Simulation summary

Q: What does r2SCAN give for lithium neodymium titanium oxide (LiNdTi2O6) in Pmc2_1?
A: The average on-site force constant of Li is 44 N/m, the average on-site force constant of Nd is 243 N/m, the average on-site force constant of Ti is 374 N/m and the average on-site force constant of O is 197 N/m.

Task: estimate the r2SCAN+rVV10 result for barium strontium telluride (Ba2SrTe3) in P-3m1.
Answer: average on-site force constant of Ba 62 N/m, average on-site force constant of Sr 57 N/m and average on-site force constant of Te 58 N/m